{"formula": "C20H36N6NiS2", "sg": "No. 2", "xc": "r2SCAN with spin–orbit coupling", "SOC-corrected r2SCAN band gap [eV]": 2.45}
{"formula": "MgAu5Zn", "sg": "No. 123", "xc": "r²SCAN", "Fermi-level DOS including spin-orbit effects [per eV per atom]": 0.33}
{"formula": "Cs3RbV2O7", "sg": "No. 12", "xc": "r²SCAN", "hull distance [meV per atom]": 0.0, "cohesive energy (E_coh) [eV/atom]": 4.94, "density [g/cm³]": 4.23}
{"formula": "C13H8I2O", "sg": "Ccc2", "xc": "r2SCAN+rVV10", "V_zz(O) [×10²¹ V/m²]": -17.9, "quadrupole asymmetry parameter for oxygen": 0.22, "modulus of the oxygen nuclear quadrupole coupling e²Qq/h [MHz]": 11.1, "frequency of the uppermost O NQR line [MHz]": 3.30, "V_zz(I) [×10²¹ V/m²]": 107, "quadrupole asymmetry parameter for iodine": 0.08}